When Sc3CuZnCd2Si2 (Amm2) is calculated with r²SCAN, the density of states within about 0.4 eV of the Fermi energy is 0.333 states/eV per atom and the mixing energy relative to Sc3CuZn3Si2 and Sc3CuCd3Si2 in the P-62m structure is 4.281 meV atom⁻¹.
We ran r²SCAN on Sr4RhPt (C2/c) and found that its density of states within about 0.4 eV of the Fermi energy is 0.453 states/eV per atom.